Crystal  Space group  Functional  Electronic density of states near the Fermi level (within about 0.4 eV) [states/eV per atom]
MoS2Se2Ta  P2/m, #10  N12  0.519